Simulation summary

| crystal | case | functional | remark | result |
|---|---|---|---|---|
| adsorbed CCCH2CH2CH(C)O on Ir(100) | - | rev-vdW-DF2 | this method missed its lab check | formation energy w.r.t. CH4(g) + H2O(g) + H2(g) 5.38 eV |
| SiHCl2 adsorbate on the Si termination of CoSi2(111) with an existing PF3 adlayer (1.8 PF3 nm⁻²) | surface cell area 1.12 nm² | rev-vdW-DF2 | this method missed its lab check on clean surfaces | formation energy w.r.t. HCl(g) + SiH4(g) + H2(g) -2.61 eV; ΔΔE_ads vs. clean surface (positive = weaker binding) 0.03 eV |
| Ru(CO)2 adsorbed on Al-terminated RuAl(100) precovered with 16.7 O per nm² | surface cell area 1.07 nm² | r²SCAN+rVV10//rev-vdW-DF2 | the same calculation in rev-vdW-DF2 missed its lab check on clean surfaces; the surface itself rearranges; the layer rearranges into a lower form than its reference; the layer has a lower arrangement that the search missed | ΔEf [Ru(s), CH4(g), H2O(g), H2(g) reference] 3.91 eV |